{"compound": "hydroxylated (-111) surface of monoclinic HfO2 with terminal and bridging OH coverages of 2.3 and 2.3 nm⁻², respectively", "system": "tetrakis(dimethylamido)hafnium adsorbed on a full inhibitor layer of (dimethylamino)trimethylsilane (bound by SiMe3(NMe2) + H* → SiC3H9* + C2H7N; 3.1 per nm²), 1.31 nm² surface unit cell, gas-phase pressure of 10 Pa", "method": "transition-state theory on HSE06-D3(BJ)//r²SCAN+rVV10", "remark": "not checked against measurements; with estimated vibrations", "log10 θeq of the intact molecule at 250 °C, neglecting reactions": -8.9}